Calculated properties

PBEsol ΔSCF on r²SCAN+rVV10 geometries gives an O atom (bonded to C, and to Hf of the surface; accepting an H bond from O) of intact adsorbed hexafluoroacetylacetone (enol) on F-terminated amorphous HfO2 (6.7 F nm⁻²) (adsorbed at an areal density of 0.84/nm²) (remark: its lab check passed, but had no case like this; one small patch, and a learned potential made the glass; the surface is metastable, as it has a lower form; a bond of the surface opens) an O 1s BE (vs. E_vac of the adsorbate-free surface, one-point calibration to experiment) of 537.27 eV and an O 1s chemical shift referenced to the substrate's own O 1s line of 1.49 eV. r²SCAN+rVV10 predicts that the band of the Hf-O stretch of O bonded to Hf and two Zn (mixed with the symmetric Zn-O stretch of O bonded to Hf and two Zn; one mode per cell) at the reacting site after the step O-H* + O-HfCl3* → (O)2HfCl2* + HCl (earlier: HfCl4 binds at O-H and loses Cl as HCl) on amorphous InGaZnO4 with a surface OH density of 6.9 nm⁻² (lateral cell size 1.2 nm²) (remark: not checked against measurements; one small patch, and a learned potential made the glass; the product may have lower forms) has a surface-normal component of the infrared intensity per cell of 48 km/mol. DFT-r2SCAN predicts that BN in the cubic F-43m structure with 6.25% of the B atoms replaced by C (5.3×10²¹ cm⁻³) (non-SOC calculation, ordered array of charge-neutral dopants, undoped r2SCAN cell parameters, dopant point group 3m) (remark: not checked against measurements; the valence band edge is ill-defined) has a calculated mean position of the majority-spin C p level in the band gap with respect to the valence band top of 3.44 eV, a calculated lower band edge of the majority-spin C p defect band within the gap, above E_V of 2.98 eV, a calculated maximum energy of the majority-spin C p-derived gap states above the VBM of 3.64 eV, a fractional occupation of the in-gap C p level in the majority spin channel of 100 % and a share on C of the majority-spin C p level in the gap of 45 %. DFT-PBEsol predicts that Ruddlesden-Popper Sr4Ti3O10 ((001) film clamped to the lattice of LaNiO3, space group Cmce, the ideal Ruddlesden-Popper cell's axes a ≤ b) (remark: the same calculation in r2SCAN+rVV10 missed its lab check; the Ruddlesden-Popper cell can't hold tilts that may lower it; r2SCAN+rVV10 missed a lab check of how strain shifts anatase's soft mode) has a frequency of the soft mode polarized along a of 127 cm^-1, a b-axis soft-mode frequency of 127 cm^-1, an ω_soft (E ∥ c) of 157 cm^-1, a ratio of the soft-mode dielectric strength to the ionic permittivity along a of 0.15, a soft-mode fraction of the ionic dielectric constant along b of 0.15 and a soft-mode share of the c-axis lattice permittivity of 0.11. PBEsol on HSE06 geometries predicts that an O vacancy with added 2 Cl (charge 0; 0.9 Å into the amorphous InGaZnO4 from the interface; nearest its centre are Al at 1.3 Å, O at 1.3 Å and O at 1.9 Å) in a stack of amorphous Al2O3 on amorphous InGaZnO4 (remark: atoms' shifts narrowly missed their lab check; one small model of the interface; includes a wider rearrangement of the stack) has a defect-induced initial-state O 1s CLS of a single atom at 4.3 Å from the centre of the defect of -0.16 eV, a defect-induced initial-state Al 2p CLS of a single atom at 4.5 Å from the centre of the defect of -0.08 eV, a defect-induced initial-state Ga 2p CLS of a single atom at 4.9 Å from the centre of the defect of 0.00 eV, a defect-induced initial-state Ga 2p CLS of a single atom at 5.4 Å from the centre of the defect of 0.03 eV, a defect-induced initial-state In 3d CLS of a single atom at 5.5 Å from the centre of the defect of 0.36 eV and a defect-induced initial-state O 1s CLS of a single atom at 5.8 Å from the centre of the defect of -0.21 eV. PBE0-D3(BJ)//ωB97X-D3(BJ) predicts that the gas-phase addition W((CH3)3CN)2(N(CH3)2)2 + SiH2Cl2 → W(SiH2ClNC(CH3)3)((CH3)3CN)(N(CH3)2)2Cl (remark: not checked against measurements) has a molar reaction enthalpy Δ_rH at T = 298 K of -62.7 kJ mol⁻¹. r²SCAN with half a core hole predicts that an O atom (neighbours Ga at 1.88 Å (which has 4 O), Zn at 1.95 Å (4 O), In at 2.16 Å (6 O)) in amorphous In-Ga-Zn oxide (In:Ga:Zn = 1:1:4) (defect-free, quenched sample 6, 1 eV broadening, energy scale calibrated to ZnO's measured peak) (remark: such values missed their lab check; a learned potential made the glass) has an O K-edge absorption onset at a cross section of 0.25 Mb of 531.70 eV, an E_centroid (O K-edge XAS, 528–548 eV) of 538.64 eV, an O K-edge XAS peak position (1st of 3 peaks) of 533.5 eV, an O K-edge absorption peak energy (2nd of 3 peaks) of 534.9 eV and an O K-edge XAS peak energy E_peak (3rd of 3) of 538.1 eV. DFT-r2SCAN predicts that a Ga atom (with a share of the trapped electrons; neighbours O at 1.90, 1.91, 2.09 and 2.21 Å; nearest metal In at 2.65 Å; 1.59 Å from the defect) at an O vacancy (charge 0; the missing O was bonded to 1 In and 2 Ga; nearest metals In at 1.5 Å, Ga at 1.6 Å, Ga at 2.4 Å, Zn at 2.7 Å and In at 3.4 Å) in amorphous phase of In-Ga-Zn-O with 3:1:1 cation stoichiometry (remark: a learned potential made the glass) has a gain ΔN_s in sphere-integrated s-state occupation, referenced to the same atom in the defect-free system of 0.07. r²SCAN + transition-state theory predicts that F_i in a-In-Zn-O (In:Zn = 1:5) (averaged over sites) (remark: a learned potential made the glass; not checked against measurements; a lower hop is often missed; one hop doesn't show how mobile it is) has a log10 of the lowest-barrier F jump rate, s⁻¹, charge state -1, T = 100 °C of 0.9, a log10 of the lowest-barrier F jump rate, s⁻¹, charge state -1, T = 250 °C of 4.4 and a log10 of the lowest-barrier F jump rate, s⁻¹, charge state -1, T = 400 °C of 6.4. r²SCAN+rVV10//rev-vdW-DF2 gives the reaction Al(CH3CH(CH2)CH3)2(CH3)* → Al(CH3CH(CH2)CH3)(CH3)* + CH3CH(CH2)CH3* on Al-terminated D023-ZrAl3(110) (remark: the same calculation in rev-vdW-DF2 missed its lab check; no saddle, as the path falls straight to the products) an activation energy along the proposed path, from the adsorbed reactant of 0.21 eV and a top of the proposed energy profile, with the gas-phase reactant as the zero of energy of -1.41 eV. PBEsol (partly with r²SCAN force constants) + T-matrix and Boltzmann transport gives interstitial P in α-Al2O3 (R-3c) (-1 charge state, 1 × 10²⁰ defects per cm³, excluding phonon scattering by free carriers) (remark: the same calculation in r2SCAN missed its lab check on dopants that give free carriers; the defect's scattering is probably a little low) an average inverse phonon lifetime due to defects at 2 THz of 4.2 ns⁻¹, an average inverse phonon lifetime due to defects at 3 THz of 35 ns⁻¹, an average inverse phonon lifetime due to defects at 4 THz of 360 ns⁻¹, an average inverse phonon lifetime due to defects at 6 THz of 280 ns⁻¹, an average inverse phonon lifetime due to defects at 8 THz of 240 ns⁻¹ and an average inverse phonon lifetime due to defects at 12 THz of 270 ns⁻¹. transition-state theory on HSE06-D3(BJ)//r²SCAN+rVV10 gives the etch step *SH + *SH → *S + H2S(g) (H2S forming from SH and a neighbouring SH; once the site has reacted with 2 HBr) on clean ZnS(110) in the B3 (zinc-blende) structure (lateral cell area of 1.22 nm²) (remark: not checked against measurements; the initial surface may have a lower form) a log10 of the first-order rate constant k (s⁻¹) for crossing the barrier at 25 °C of -6.7, a log10 of the first-order rate constant k (s⁻¹) for crossing the barrier at 250 °C of 1.9 and a log10 of the first-order rate constant k (s⁻¹) for crossing the barrier at 600 °C of 6.4. DFT-HSE06 gives Ag on the Mg site in MgO (charge 0, spin 1/2, about D4h symmetry) an integrated spin density summed over all Ag sites of 0.51 electrons, an integrated spin density summed over all Mg sites of 0.00 electrons and an integrated spin density summed over all O sites of 0.49 electrons. harmonic transition-state theory on RPBE//rev-vdW-DF2 predicts that the surface reaction SiH2Cl2* → SiHCl2* + H* over PtSi(011), Si-terminated, axes b < a < c, with a preadsorbed Pt density of 17.7 per nm² (simulation cell of 1.58 nm² in the surface plane) (remark: an adsorbed state may be short-lived; it may split as it lands; the reactant is unbound in this method, so this means little) has a log10 of the forward rate coefficient in s⁻¹ at 200 °C of 11.9, a log10 of the forward rate coefficient in s⁻¹ at 300 °C of 12.0 and a log10 of the forward rate coefficient in s⁻¹ at 400 °C of 12.0. HISS gives a Si dangling bond back-bonded to three N atoms near the Si3N4/GaN(1-100) interface (4.5 angstroms inside the Si3N4 (amorphous) from interface 1) (remark: one site in one model; a metastable level in HSE06; the same calculation in HSE06 missed its lab check) a +1/0 CTL relative to the GaN VBM of 3.59 eV and a 0/-1 CTL relative to the GaN VBM of 3.78 eV. PBEsol + non-self-consistent spin-orbit coupling on rescaled r²SCAN geometries predicts that an unsupported (112) film with a thickness of 1.09 nm, made of NbP (I41md) (10 atomic layers thick, different top and bottom surfaces, ordered adsorption of O (3.4 atoms/nm²) on the Nb-terminated top only, conduction along [1-10] at 300 K) (remark: not checked against measurements) has a width-normalized ballistic conductance at ΔE_F = -0.2 eV of 1.66 G₀/nm, a width-normalized ballistic conductance at ΔE_F = -0.1 eV of 1.80 G₀/nm, a width-normalized ballistic conductance at ΔE_F = +0.1 eV of 2.21 G₀/nm and a width-normalized ballistic conductance at ΔE_F = +0.2 eV of 3.26 G₀/nm. HSE06 on r²SCAN geometries predicts that a Ga atom (bonded to 4 O; 3.68 Å from the defect) at an O vacancy (charge +2; the missing O was bonded to 1 In, 1 Ga and 2 Zn; nearest metals Zn at 2.2 Å, Ga at 2.3 Å, Zn at 2.4 Å, In at 2.6 Å and Zn at 3.4 Å) in amorphous phase of In-Ga-Zn-O with 2:1:3 cation stoichiometry (remark: such values missed their lab check; a learned potential made the glass) has a quadrupole interaction constant C_Q of the ⁷¹Ga nucleus of 20.2 MHz. HSE06 ΔSCF on r²SCAN+rVV10 geometries predicts that a surface Ga atom (bonded to 3 N, and to O of the adsorbate; 0.1 Å below the adsorbate-free surface's top heavy atom) beside intact adsorbed MeOH on bare GaN(10-10) surface (adsorbed at an areal density of 1.01/nm²) (remark: its lab check passed, but had no case like this; at best metastable, as a reacted form is lower) has a Ga 2p3/2 chemical shift referenced to the substrate's own Ga 2p3/2 line of 0.55 eV. PBEsol at r²SCAN's lattice gives the Mg-Si pair (Mg_In–Si_In) in bixbyite In2O3 (charge 0, C1 symmetry, local vibrational mode: the highest of 6 found about its light atoms, mainly a stretch of O-Si) (remark: its lab check passed, but had no case like this; the structure may be metastable in r2SCAN; further local modes may be missing) a wave number within the harmonic approximation of 753 cm^-1. PBEsol on r²SCAN geometries predicts that interstitial Pd in Zr (P63/mmc) (remark: not checked against measurements) has a dissolution energy of Pd, referenced to bulk Pd of 0.80 eV. DFT-HSE06 gives nitrogen vacancy near the Al2SiO5/GaN(0001) interface (6.2 Å inside GaN from its N-polar (000-1) interface with Al2SiO5 (interface 2), bonded to 4 Ga) (remark: one site in one model) a net magnetic moment (spin only) in charge state +1 of 0.00 μ_B and a smallest Ga-Ga interatomic distance across the vacant site (charge state +1) of 3.12 angstrom. PBEsol ΔSCF on r²SCAN+rVV10 geometries gives a Cl atom (bonded to 3 Co of the surface; one of 2 alike) of reacted SOCl2 (split into S (on Co), O (on Co) and 2 × Cl (on Co)) on clean Co(0001) (adsorbed at an areal density of 1.19/nm²) (remark: not checked against measurements; other products may be lower) a ΔBE(Cl 2p3/2) vs. Cl bonded to S in SOCl2(g) (adsorbate-free surface work function Φ added) of -2.68 eV. HISS gives Ti on the Zn site in ZnSe (M_tot = 1 μ_B at q = +1, M_tot = 2 μ_B at q = 0) a ΔQ (+1/0) of 2.30 amu^½ Å and a maximum atomic displacement between charge states +1 and 0 of 0.09 angstrom. HSE06 at r²SCAN's lattice predicts that Al on Y's site next to Ge on Y's site in cubic Y2O3 (Ia-3) (charge +1, C1 symmetry) has a mean separation of the defect's aluminum atom from 2 neighbouring oxygen atoms of 1.852 angstrom. r²SCAN+rVV10 predicts that one Ne atom in amorphous MgSiO3 (at one cell's lowest site, centred 2.7 Å from the nearest atom of the undisturbed glass, closest contact Ne to O 2.83 Å, at rest) (remark: a learned potential made the glass; bonds of the glass change; counted from a lower form of the glass) has a largest harmonic wavenumber of the guest species with the host immobilized of 100 cm^-1, a harmonic vibrational frequency of the guest's 2nd highest mode with the glass atoms frozen of 80 cm^-1 and a 3rd highest harmonic vibrational wavenumber of the guest in the rigid glass of 40 cm^-1. DFT-r2SCAN gives an O atom (bonded to 2 In and 1 Ga; 3.81 Å from the defect) at interstitial H (charge -1; as a hydroxyl; nearest metals Zn at 2.6 Å, Zn at 2.7 Å, In at 2.7 Å, Ga at 3.0 Å and Zn at 3.2 Å) in amorphous phase of In-Ga-Zn-O with 2:1:2 cation stoichiometry (remark: such values missed their lab check; a learned potential made the glass; it may ionize in a larger cell; metals trap two of the electrons, and in HSE06 such forms are almost never as stable as charge +1; includes a lasting rearrangement of the glass) a ¹⁷O quadrupole coupling constant (C_Q) of 4.40 MHz and an EFG tensor asymmetry of 0.47. DFT-r2SCAN gives Cl substituting for Rh at the Σ3 (112)[1-10] symmetric tilt grain boundary in CsCl-type RhAl (one solute atom per 0.87 nm²) (remark: not checked against measurements) an energy of the solute at its most stable segregation site minus that on a substitutional site in bulk RhAl of -1.48 eV. LAK on r²SCAN geometries gives rutile GeO2 (P42/mnm) doped with Hf on 2.08% of the Ge sites (7.5×10²⁰ cm⁻³) (periodic dopants in the neutral charge state, lattice vectors of the r2SCAN-relaxed undoped host, spin-orbit effects omitted) (remark: the same calculation in HSE06 missed its lab check) a calculated doped-minus-undoped band gap difference using the host-like band edges of 0.109 eV. ωB97M-V//ωB97X-D3(BJ) gives the product complex of the gas-phase abstraction MoO2(acac)2 + OH → MoO2(CH3C(O)CHC(CH2)O)(acac) + H2O (doublet; acac: acetylacetonate) (remark: not checked against measurements) a ΔH(298 K) relative to separated reactants of -132.8 kJ mol⁻¹. DFT-r2SCAN predicts that N at the Σ19 (331)[1-10] symmetric tilt CSL boundary in fcc Cu (interstitial solute, N/A = 0.9 nm⁻²) has a nearest-neighbour N–Cu spacing (minimum) of 2.03 angstrom, a net Bader charge of the N solute atom of -1.18 e and an increase in normal expansion over the pure, solute-free grain boundary of 0.04 angstrom. DFT-r2SCAN predicts that an In atom (bonded to 4 O; to 5 O without the defect; 3.94 Å from the defect) at interstitial H (charge -1; as H on metal; nearest metals Ga at 1.6 Å, In at 2.2 Å, Zn at 2.6 Å, Zn at 2.7 Å and Ga at 3.6 Å) in amorphous phase of In-Ga-Zn-O with 1:1:2 cation stoichiometry (remark: not checked against measurements; a learned potential made the glass; usually not the lowest form at this charge; includes a lasting rearrangement of the glass; without the cell's charged background, about 0.2 eV higher per unit of positive charge; with the core hole its sign may differ) has an In 1s BE shift (initial state only) vs. mean In BE of the defect-free film of 0.22 eV and an In 1s binding energy shift without final-state effects, relative to the same atom in the absence of the defect of 0.06 eV. DFT-HSE06 predicts that the Cl-Sc pair (Cl_C–Sc_Si) in 4H-SiC (4H polytype, charge -1, spin 1/2, on the hexagonal site of C and the quasi-cubic site of Si, about C1 symmetry, nucleus: Sc with 3 C at 2.06 to 2.14 Å and 1 Cl at 2.33 Å, part of the defect, 3.7 Å from the atom with the most spin) (remark: transition-metal guests' couplings missed their lab check) has a ⁴⁵Sc isotropic hfc constant of -0.48 MHz and a ⁴⁵Sc dipolar hyperfine coupling constant T (A_∥ = a_iso + 2T) of 0.62 MHz.